Computed values

We ran r2SCAN on an As dangling bond (backed by one Al, one Ga and one In) with added O near the interface of Al2O3 on As-terminated In0.5Ga0.5As(001) (interface 2: In0.5Ga0.5As(001)/Al2O3, lower In0.5Ga0.5As face, As termination, 0.8 Å into In0.5Ga0.5As) (remark: one site in one model; one charge is only metastable; a lower structure may be missing; the passivant also bonds to other atoms; the same calculation in HSE06 missed its lab check) and found that its E(+1/0) − E_V, with E_V of In0.5Ga0.5As is 0.24 eV.